substrate-free ZrO2 film 8 cation layers thick, cut parallel to the (111) plane of the monoclinic P21/c crystal, with 4 H2O taken up on each face per 49 Å² cell; one-shot HSE06 on r2SCAN+rVV10 orbitals and geometries (remark: not checked against measurements); energy above the monoclinic bulk (space group P21/c), with H2O referenced to the free molecule at 0 K: -13.7 meV per cation
substrate-free Hf0.5Zr0.5O2 film 8 cation layers thick, cut parallel to the (111) plane of the monoclinic P21/c crystal, Hf and Zr in alternate planes, with 4 H2O taken up on each face per 49 Å² cell; LDA on r2SCAN+rVV10 geometries (remark: not checked against measurements); energy above the monoclinic bulk (space group P21/c), with H2O referenced to the free molecule at 0 K: -100.1 meV per cation
a free-standing (111) film of 5 cation layers cut from monoclinic (P21/c) HfO2, with 2 H2O taken up on each face per 49 Å² cell; PBEsol on r2SCAN+rVV10 geometries (remark: not checked against measurements); energy above the monoclinic bulk (space group P21/c), with H2O referenced to the free molecule at 0 K: 89.9 meV per cation